Simulation summary

| Crystal | Space group | Case | Method | Result |
|---|---|---|---|---|
| ZrNbSe₄ | P2/m, monoclinic | two-dimensional crystal, 2 layers | rVV10 | cleavage energy E_cl 0.48 J m⁻² |
| HfIrGe | P63mc | neutral Ir vacancy, 36-atom cell, from the pure elements | SevenNet-l3i5 (machine-learned potential) | E_f 1.91 eV |